Au₂CaGa₂Sc (P3̄m1)
functional: HSE06 hybrid DFT
lowest q = 0 optical phonon frequency ν_opt (minus sign if imaginary): 64.70 cm^-1

Pb₂PtRhTi₂ (P6̄m2)
functional: PET-OMat-S (machine-learned potential)
lowest q = 0 optical phonon frequency ν_opt (minus sign if imaginary): 44.37 cm^-1

ordered K₂NaAs₀.₅Sb₀.₅ (P6̄m2)
functional: DFT (PBEsol)
lowest q = 0 optical phonon frequency ν_opt (minus sign if imaginary): 47.15 cm^-1

BeBrI₃Na₂ (Cm)
functional: SevenNet-l3i5 (machine-learned potential)
lowest q = 0 optical phonon frequency ν_opt (minus sign if imaginary): 19.06 cm^-1

CdF₆SrZn (P312), +2% biaxial strain in the (0001) plane
functional: r2SCAN meta-GGA
lowest q = 0 optical phonon frequency ν_opt (minus sign if imaginary): 54.49 cm^-1
average high-frequency dielectric constant: 2.210
long-wavelength refractive index n_∞ averaged over polarisation directions: 1.486
birefringence Δn (n_e − n_o): -0.049

Rh4Fe (I4/m)
functional: DFT (PBEsol)
remark: not the ground state
lowest q = 0 optical phonon frequency ν_opt (minus sign if imaginary): 159.9 cm^-1

ScGa2AlN4 (Pmm2)
functional: N12
lowest q = 0 optical phonon frequency ν_opt (minus sign if imaginary): 158.5 cm^-1

CSi₃ (C2/m), -1.5% biaxial strain in the (001) plane
functional: Tersoff (force field)
lowest q = 0 optical phonon frequency ν_opt (minus sign if imaginary): 144.3 cm^-1

H₄Lu₂S₂Sr (I4/mmm)
functional: SOGGA
lowest q = 0 optical phonon frequency ν_opt (minus sign if imaginary): 70.98 cm^-1

L10 IrTa, +0.5% uniaxial strain along [100]
functional: r2SCAN meta-GGA
lowest q = 0 optical phonon frequency ν_opt (minus sign if imaginary): 123.4 cm^-1

HfS₆TiZr (Cm)
functional: r2SCAN+D3(BJ)
lowest q = 0 optical phonon frequency ν_opt (minus sign if imaginary): 45.01 cm^-1

Au₂BiCs₄Sb (Amm2)
functional: HSE06 hybrid DFT
lowest q = 0 optical phonon frequency ν_opt (minus sign if imaginary): 23.19 cm^-1

BGa₂InP₄ (Pm)
functional: r2SCAN meta-GGA
lowest q = 0 optical phonon frequency ν_opt (minus sign if imaginary): 63.82 cm^-1

Ta₄Ti (R3̄m), -3.6% biaxial strain in the (0001) plane, other dimensions held
functional: HISS
lowest q = 0 optical phonon frequency ν_opt (minus sign if imaginary): 97.11 cm^-1

ordered InP₀.₆As₀.₄ (I4̄m2)
functional: r2SCAN meta-GGA
lowest q = 0 optical phonon frequency ν_opt (minus sign if imaginary): 47.00 cm^-1
average κ_L at 300 K: 34.46 W m⁻¹ K⁻¹
κ_L (⊥ c, 300 K): 38.34 W m⁻¹ K⁻¹
average κ_L at 300 K (isotopically pure): 34.56 W m⁻¹ K⁻¹

ordered AlAs₀.₆Sb₀.₄ (R3m)
functional: r2SCAN meta-GGA
lowest q = 0 optical phonon frequency ν_opt (minus sign if imaginary): 43.70 cm^-1
average κ_L at 300 K: 40.23 W m⁻¹ K⁻¹
κ_L (⊥ c, 300 K): 46.84 W m⁻¹ K⁻¹
average κ_L at 300 K (isotopically pure): 40.94 W m⁻¹ K⁻¹